Computed values

## C2N2 (dicyanogen) [Pbca, orthorhombic]
HSE06+BSE results
binding energy Eb of the lowest-energy direct exciton: 3.929 eV
photon energy of the first optically allowed exciton resonance: 3.723 eV

## Ba2Bi2O2Te3 [C2/m]
DFT-PBEsol results
remark: doubtful
directional harmonic mean hole mass ⟨1/mh*⟩⁻¹: 0.315 m_e

## Eu2O2Se [P-3m1], -3% uniaxial strain along [11-20], other dimensions held
SevenNet-l3i5 (machine-learned potential) results
remark: without LO-TO splitting
maximum zone-center phonon frequency (no LO-TO splitting): 368 cm^-1

## K2AlTlI6 [R3, rhombohedral]
MVS results
directional harmonic mean hole mass ⟨1/mh*⟩⁻¹: 1.352 m_e

## Bi4O7 [P-1, triclinic]
DFT-PBEsol results
remark: without LO-TO splitting
maximum zone-center phonon frequency (no LO-TO splitting): 621 cm^-1

## Al3BNP3 [Cm, monoclinic], P = 4 GPa
DFT-HSE06 results
lattice constant a: 11.58 angstrom
b-axis lattice constant: 3.451 angstrom
lattice parameter c: 6.085 angstrom
mass density: 2.747 g cm⁻³
mean NN distance: 1.961 angstrom
smallest first-neighbour distance of boron: 1.598 angstrom

## WCu4 [I4/m, tetragonal]
DFT-PBEsol results
heat of formation: 0.37 eV per atom

## AgGaS2 (silver thiogallate) [Cc, monoclinic]
DFT-r2SCAN results
mass density: 4.667 g cm⁻³
mean NN distance: 2.353 angstrom
lattice constant a: 8.133 angstrom
b-axis lattice constant: 8.133 angstrom
angle between the a and c axes of the conventional cell: 128.0 deg
⟨dNN⟩ (Ag site, 2-fold coordination): 2.553 angstrom
measured: AgGaS2 (chalcopyrite, I-42d): density = 4.72 g/cm³ (X-ray)

## HgB2C8N8 [P-3m1]
rVV10 results
heat of formation: 0.26 eV per atom

## LaCuOS (lanthanum copper oxysulfide) [Cmme, orthorhombic]
DFT (LDA) results
heat of formation: -2.21 eV per atom

## GaGeIO6 [P312, trigonal], fixed GaPbIO6 cell
DFT-r2SCAN results
lowest ω_opt(Γ) (< 0 if imaginary): -177.0 cm^-1
relative permittivity εr (electronic contribution, averaged over directions): 4.600
directionally averaged long-wavelength refractive index: 2.145

## VGa [Cmcm], -0.75% biaxial strain in the (001) plane
CHGNet 0.3.0 (machine-learned potential) results
mean atomic volume: 14.2 Å^3/atom